Simulation summary

At the r2SCAN+rVV10 level, the (110) surface of Zr2Zn (space group I4/mmm) shows a workfunction of 4.22 eV.